We ran LAK on r²SCAN geometries on an In atom (bonded to 6 O at 2.15 to 2.20 Å) in amorphous In-Ga-O with In:Ga = 2:1 (pristine structure from quench run 6) (remark: such values missed their lab check, which had only other elements; a learned potential made the glass; the sign means little, as η is near 1) and found that its ¹¹⁵In quadrupole coupling C_Q (eQV_zz/h) is -64 MHz.